Relaxed structures from a DFT study of Si on As's site next to interstitial H in BAs (F-43m)

They can include metastable forms, forms that only their symmetry keeps from distorting, and reference structures, such as a clean host or a free molecule. Many lattices were held, and may come from another functional. Learned potentials proposed many of the starting structures, and made any amorphous part.

A supercell with the defect (107 As, 108 B, 1 H and 1 Si atoms), relaxed in r2SCAN:
217
Lattice="0 14.3535 0 -14.3535 0 0 0 0 14.3535" pbc="T T T"
B -14.342 0.008 0.008
B -9.568 0.001 0
B -4.778 0.02 0.014
B -11.956 2.396 0.002
B -2.386 2.402 0.006
B -14.351 4.788 0.001
B -9.569 4.786 0
B -4.784 4.785 0
B -11.963 7.178 -0.001
B -7.178 7.175 -0.001
B -2.392 7.179 -0.001
B -9.572 9.566 -0.001
B -11.961 11.962 0.001
B -2.363 11.997 0.028
As -13.15 1.201 1.201
As -8.371 1.195 1.195
As -3.584 1.218 1.218
As -10.762 3.59 1.199
As -5.981 3.59 1.197
As -1.192 3.595 1.2
As -13.158 5.983 1.197
As -8.373 5.98 1.197
As -3.588 5.982 1.196
As -10.767 8.372 1.197
As -5.98 8.373 1.195
As -1.198 8.377 1.194
As -13.158 10.766 1.197
As -8.374 10.764 1.195
As -3.584 10.783 1.189
As -10.764 13.158 1.197
As -5.972 13.159 1.189
As -1.163 13.164 1.23
B -11.956 0.002 2.396
B -2.384 0.008 2.404
B -14.35 2.396 2.395
B -9.566 2.392 2.392
B -4.785 2.405 2.405
B -11.96 4.786 2.392
B -7.177 4.785 2.393
B -2.391 4.788 2.394
B -9.569 7.177 2.392
B -4.784 7.178 2.392
B -0.001 7.18 2.391
B -11.962 9.569 2.391
B -7.176 9.57 2.391
B -2.397 9.574 2.386
B -14.333 11.962 2.412
B -9.569 11.961 2.392
B -4.783 11.964 2.39
B -7.175 14.348 2.388
As -10.761 1.198 3.591
As -5.981 1.194 3.588
As -1.191 1.202 3.597
As -13.155 3.591 3.591
As -8.372 3.587 3.589
As -3.587 3.593 3.594
As -10.765 5.98 3.589
As -5.981 5.981 3.588
As -1.195 5.983 3.589
As -13.158 8.373 3.588
As -8.373 8.372 3.587
As -3.588 8.376 3.585
As -10.765 10.765 3.588
As -5.979 10.767 3.586
As -1.196 10.766 3.588
As -13.146 13.16 3.6
As -8.372 13.157 3.588
As -3.587 13.159 3.589
B -14.349 0.002 4.79
B -9.567 -0.001 4.785
B -4.783 0.001 4.785
B -11.959 2.393 4.786
B -7.176 2.39 4.784
B -2.39 2.396 4.789
B -9.569 4.784 4.784
B -4.784 4.785 4.785
B 0.001 4.786 4.785
B -11.962 7.177 4.784
B -7.178 7.176 4.782
B -2.393 7.179 4.782
B -9.57 9.568 4.782
B -4.785 9.569 4.782
B -0.001 9.569 4.784
B -11.955 11.962 4.79
B -7.177 11.961 4.783
B -2.391 11.963 4.784
As -13.155 1.196 5.985
As -8.372 1.195 5.982
As -3.588 1.196 5.982
As -10.764 3.588 5.981
As -5.981 3.586 5.98
As -1.195 3.59 5.984
As -13.158 5.981 5.981
As -8.373 5.979 5.98
As -3.589 5.978 5.976
As -10.766 8.372 5.98
As -5.982 8.37 5.977
As -1.196 8.372 5.98
As -13.158 10.765 5.981
As -8.375 10.764 5.978
As -3.589 10.764 5.979
As -10.762 13.157 5.984
As -5.981 13.157 5.98
As -1.195 13.158 5.982
B -11.959 -0.001 7.179
B -2.391 0.001 7.177
B -9.569 2.391 7.177
B -4.783 2.392 7.177
B 0.001 2.392 7.179
B -11.961 4.784 7.177
B -7.178 4.78 7.174
B -2.392 4.786 7.176
B -9.571 7.174 7.174
B -4.787 7.166 7.165
B -0.001 7.177 7.176
B -11.963 9.568 7.175
B -7.181 9.566 7.17
B -2.393 9.567 7.174
B -9.569 11.959 7.176
B -4.785 11.96 7.175
B 0 11.961 7.176
B -7.175 14.352 7.178
As -10.764 1.195 8.374
As -5.979 1.195 8.375
As -1.196 1.195 8.374
As -13.157 3.588 8.374
As -8.373 3.585 8.372
As -3.588 3.589 8.373
As -10.766 5.979 8.372
As -5.983 5.975 8.368
As -1.195 5.98 8.373
As -13.159 8.372 8.373
As -8.376 8.369 8.369
As -3.591 8.353 8.355
As -10.769 10.763 8.372
As -5.985 10.759 8.364
As -1.197 10.764 8.372
As -13.158 13.157 8.373
As -8.375 13.155 8.371
As -3.589 13.156 8.371
B -4.794 9.533 9.534
B -9.567 -0.001 9.571
B -4.775 0.002 9.571
B -11.961 2.39 9.569
B -7.175 2.392 9.57
B -2.393 2.394 9.568
B -9.571 4.78 9.567
B -4.785 4.784 9.567
B 0 4.785 9.569
B -11.963 7.176 9.568
B -7.183 7.166 9.562
B -2.393 7.176 9.568
B -9.575 9.565 9.563
B -0.001 9.57 9.569
B -11.962 11.961 9.568
B -7.183 11.957 9.563
B -2.397 11.961 9.567
B -0.003 14.349 9.569
As -3.597 10.712 10.712
As -13.158 1.194 10.765
As -8.371 1.195 10.767
As -3.581 1.201 10.771
As -10.766 3.586 10.766
As -5.98 3.588 10.766
As -1.196 3.59 10.765
As -13.159 5.981 10.765
As -8.377 5.975 10.763
As -3.589 5.978 10.764
As -10.77 8.371 10.764
As -5.989 8.357 10.756
As -1.197 8.374 10.767
As -13.159 10.766 10.766
As -8.383 10.757 10.761
As -10.766 13.156 10.765
As -5.992 13.165 10.755
As -1.201 13.159 10.773
B -4.915 11.805 11.832
B -11.961 0 11.962
B -7.174 0.002 11.971
B -2.378 0.018 11.963
B -14.341 2.404 11.96
B -9.568 2.392 11.962
B -4.783 2.394 11.962
B -11.961 4.785 11.961
B -7.178 4.783 11.96
B -2.391 4.786 11.961
B -9.581 7.165 11.958
B -4.787 7.173 11.959
B 0 7.178 11.961
B -7.215 9.531 11.951
B -11.963 9.569 11.96
B -2.398 9.572 11.962
B -9.571 11.96 11.96
B -0.001 11.963 11.961
H -4.115 12.166 12.682
As -6.039 10.708 13.147
As -10.765 1.196 13.158
As -5.975 1.2 13.165
As -1.176 1.217 13.161
As -13.153 3.593 13.16
As -8.374 3.589 13.159
As -3.587 3.59 13.158
As -10.771 5.977 13.158
As -5.982 5.979 13.157
As -1.196 5.982 13.158
As -13.16 8.375 13.158
As -8.394 8.351 13.156
As -3.591 8.371 13.155
As -10.767 10.764 13.157
As -1.204 10.783 13.163
As -13.157 13.159 13.159
As -8.374 13.157 13.157
Si -3.382 13.387 13.361
B -4.784 9.572 14.346
B -0.005 9.574 14.348
B -7.178 11.96 14.346
B -7.177 2.395 14.352
